DFT results

DFT-r2SCAN run on Hf (space group P6/mmm) finished: real permittivity ε′ at 633 nm = 3.3, absorptive part ε2 of the complex permittivity for 633 nm light = 20